Formula & Symmetry & Theory & Result \\
\hline
Mg2RhSi3 & P63/mmc & DFT (r2SCAN) & mean Bader basin volume (Mg) 5.8 Å³; mean Bader basin volume (Rh) 24.3 Å³; mean Bader basin volume (Si) 20.1 Å³ \\
CoNi3Ir2 & Fddd & DFT (r2SCAN) & mean Bader basin volume (Co) 9.7 Å³; mean Bader basin volume (Ni) 10.2 Å³; mean Bader basin volume (Ir) 15.9 Å³ \\
LaIBr$_{2}$ & Cmcm, no. 63 & r²SCAN+rVV10 & mean Bader basin volume (La) 21.4 Å³; mean Bader basin volume (I) 43.7 Å³; mean Bader basin volume (Br) 32.3 Å³ \\
IrMnSi & P-62m, no. 189 & DFT (r2SCAN) & mean Bader basin volume (Mn) 10.6 Å³; mean Bader basin volume (Ir) 20.5 Å³; mean Bader basin volume (Si) 11.0 Å³ \\
Zn$_{2}$EuSrO$_{2}$S$_{2}$ & P3m1, no. 156 & DFT (r2SCAN) & mean Bader basin volume (Sr) 17.8 Å³; mean Bader basin volume (Eu) 19.3 Å³; mean Bader basin volume (Zn) 13.0 Å³; mean Bader basin volume (O) 16.6 Å³; mean Bader basin volume (S) 27.5 Å³ \\
ScMg5Ag6 & Immm & DFT (r2SCAN) & mean Bader basin volume (Sc) 11.7 Å³; mean Bader basin volume (Mg) 6.4 Å³; mean Bader basin volume (Ag) 29.6 Å³ \\
AgZn$_{3}$C$_{4}$O$_{12}$ & C2, no. 5 & DFT (r2SCAN) & mean Bader basin volume (Ag) 15.8 Å³; mean Bader basin volume (Zn) 8.8 Å³; mean Bader basin volume (C) 2.9 Å³; mean Bader basin volume (O) 12.5 Å³ \\
U2Ir2In & P4/mbm & DFT (r2SCAN) & mean Bader basin volume (U) 19.6 Å³; mean Bader basin volume (Ir) 22.5 Å³; mean Bader basin volume (In) 21.7 Å³ \\
Ti$_{5}$BSb$_{3}$ & P6$_{3}$/mcm, no. 193 & DFT (r2SCAN) & mean Bader basin volume (Ti) 11.2 Å³; mean Bader basin volume (B) 14.1 Å³; mean Bader basin volume (Sb) 27.1 Å³ \\
Fe$_{9}$W$_{2}$Nb & R-3m, no. 166 & DFT (r2SCAN) & mean Bader basin volume (Nb) 15.2 Å³; mean Bader basin volume (W) 16.7 Å³; mean Bader basin volume (Fe) 11.9 Å³ \\
UK$_{3}$S$_{4}$ & P2/c, no. 13 & r²SCAN+rVV10 & mean Bader basin volume (K) 21.6 Å³; mean Bader basin volume (U) 18.8 Å³; mean Bader basin volume (S) 35.3 Å³ \\
CuPbRb$_{2}$F$_{6}$ & I4/m, no. 87 & r²SCAN+U & mean Bader basin volume (Rb) 25.1 Å³; mean Bader basin volume (Pb) 20.5 Å³; mean Bader basin volume (Cu) 9.1 Å³; mean Bader basin volume (F) 15.4 Å³ \\